* hexagonal-diamond Ge (space group P63/mmc), +1.6% uniaxial strain along [11-20]: Tersoff (force field) lowest zone-center optical phonon frequency (negative if imaginary) 108.9 1/cm
* Fe3Ni2Pt (space group P3m1): EAM (force field) lowest zone-center optical phonon frequency (negative if imaginary) 113.2 1/cm
* WGeSi (space group I4mm), at p = 12 GPa: PET-OMat-S (machine-learned potential) lowest zone-center optical phonon frequency (negative if imaginary) 198.1 1/cm
* La2SSe2 (space group P-6m2): MACE-MPA-0 (machine-learned potential) lowest zone-center optical phonon frequency (negative if imaginary) -65.02 1/cm